r2SCAN+rVV10 run on non-polar orthorhombic (Pbcn) HfO2 with Sc on 6.25% of the cation sites and Ta on 6.25% of the cation sites, stress-free, one quasi-random Hf28Sc2Ta2O64 cell finished: cell volume normalized per cation site = 36.23 Å³
r2SCAN+rVV10 run on antipolar orthorhombic (Pbca) ZrO2 with Si on 6.25% of the cation sites, clamped to the polar phase's (001) plane at +3% biaxial strain, in its own lowest orientation, one quasi-random Zr30Si2O64 cell finished: cell volume normalized per cation site = 34.77 Å³, σ_∥ (mean in-plane stress, tensile positive) = 10.3 GPa
r2SCAN+rVV10 run on Zn/Si co-substituted wurtzite GaN with cation-site fractions of 8.33% Zn and 8.33% Si, (0001) growth plane, +2% biaxial strain, disorder represented by a single quasi-random Ga40Zn4Si4N48 supercell finished: cell volume normalized per cation site = 23.00 Å³, c/a lattice parameter ratio = 1.583, mean wurtzite internal parameter u = 0.3814, σ_∥ (mean in-plane stress, tensile positive) = 8.2 GPa
r2SCAN+rVV10 run on polar Pca2₁ phase of Hf0.5Zr0.5O2 with 12.5 cat.% Ga and 12.5 cat.% Ta, zero external stress, one special quasi-random Hf12Zr12Ga4Ta4O64 cell, domain-wall-free switching with interchange of the spacer and polar layers (remark: another path to the same state is lower) finished: volume per cation site at the transition state = 34.43 Å³, calculated E_gap (at the transition state) = 4.34 eV
r2SCAN+rVV10 run on Pca2₁ HfO2 with 12.5% Al on cation sites, compensated by vacancies on 3.12% of O sites, fully relaxed, one Hf28Al4O62 SQS, lowest unconstrained polarization switching pathway found for 32 f.u. (remark: a more distorted form of the stress-free polar phase is lower) finished: volume per cation site at the transition state = 32.32 Å³, calculated E_gap (at the transition state) = 3.89 eV
r2SCAN+rVV10 run on Pca2₁ HfO2 with 3.12% Sr on cation sites, compensated by vacancies on 1.56% of O sites, (111) growth plane, +1% biaxial strain, disorder represented by a single quasi-random Hf31SrO63 supercell finished: cell volume normalized per cation site = 33.75 Å³, d_polar, anion average, referenced to fluorite sites = 0.272 Å, σ_∥ (mean in-plane stress, tensile positive) = 3.6 GPa
r2SCAN+rVV10 run on polar Pca2₁ phase of ZrO2 with 6.25 cat.% Y and 6.25 cat.% Nb, ε = 0% (biaxial), (001) film, Zr28Y2Nb2O64 SQS supercell, uniform P reversal, oxygen moving across the cation planes via a Pbcm structure finished: volume per cation site at the transition state = 33.27 Å³, calculated E_gap (at the transition state) = 3.72 eV
r2SCAN+rVV10 run on polar orthorhombic (Pca21) HfO2, (101) film at 0% biaxial strain, lowest unconstrained path found for polarization reversal in 32 formula units finished: volume per cation site at the transition state = 32.95 Å³, calculated E_gap (at the transition state) = 5.03 eV
r2SCAN+rVV10 run on Pca2₁ ZrO2 with 12.5% La on cation sites, compensated by vacancies on 3.12% of O sites, (001) growth plane, +2% biaxial strain, disorder represented by a single quasi-random Zr28La4O62 supercell (remark: the polar phase is strongly distorted) finished: cell volume normalized per cation site = 36.20 Å³, d_polar, anion average, referenced to fluorite sites = 0.164 Å, σ_∥ (mean in-plane stress, tensile positive) = 6.7 GPa
r2SCAN+rVV10 run on Hf0.5Zr0.5O2 (Pca2₁) doped with Ge at 6.25% of the cation sublattice, (001) film, -2% biaxial strain, one Hf15Zr15Ge2O64 SQS, lowest-barrier unconstrained switching path found, 32 f.u. finished: volume per cation site at the transition state = 32.60 Å³, calculated E_gap (at the transition state) = 4.46 eV
r2SCAN+rVV10 run on yttrium-doped wurtzite Al0.75Sc0.25N (16.7% of cation sites), (0001) film, +3% biaxial strain, one Al28Sc12Y8N48 SQS, lowest-barrier unconstrained switching path found, 48 f.u. finished: volume per cation site at the transition state = 24.93 Å³, ratio of lattice constants c/a at the transition state = 1.400, calculated E_gap (at the transition state) = 2.62 eV
r2SCAN+rVV10 run on layered hexagonal (held flat) GaN with Lu on 16.7% of the cation sites, clamped to the wurtzite phase's (0001) plane at -3% biaxial strain, one quasi-random Ga40Lu8N48 cell finished: cell volume normalized per cation site = 25.29 Å³, c/a lattice parameter ratio = 1.838, σ_∥ (mean in-plane stress, tensile positive) = -14.1 GPa
r2SCAN+rVV10 run on Pca2₁ ZrO2 with 6.25% Y on cation sites, compensated by vacancies on 1.56% of O sites, (111) film, -3% biaxial strain, one Zr30Y2O63 SQS, lowest-barrier unconstrained switching path found, 32 f.u. finished: volume per cation site at the transition state = 33.39 Å³, calculated E_gap (at the transition state) = 4.10 eV
r2SCAN+rVV10 run on Hf0.5Zr0.5O2 (Pca2₁) doped with Ce at 6.25% of the cation sublattice, ε_xx = ε_yy = +2% referred to the polar phase's (111) plane, this phase's own lowest-energy orientation, one SQS realization, Hf15Zr15Ce2O64 finished: cell volume normalized per cation site = 34.80 Å³, σ_∥ (mean in-plane stress, tensile positive) = 6.8 GPa
r2SCAN+rVV10 run on polar orthorhombic (Pca21) Hf0.5Zr0.5O2 with Cd on 3.12% of the cation sites and compensating vacancies on 1.56% of the O sites, stress-free, one quasi-random Zr16Hf15CdO63 cell, uniform polarization reversal with oxygen crossing the cation planes, through Pbcm finished: volume per cation site at the transition state = 32.87 Å³, calculated E_gap (at the transition state) = 3.23 eV
r2SCAN+rVV10 run on wurtzite GaN with Sc on 25% of the cation sites, with the dopants filling whole columns along c, stress-free, Ga36Sc12N48 cell finished: cell volume normalized per cation site = 24.00 Å³, c/a lattice parameter ratio = 1.589, mean wurtzite internal parameter u = 0.3835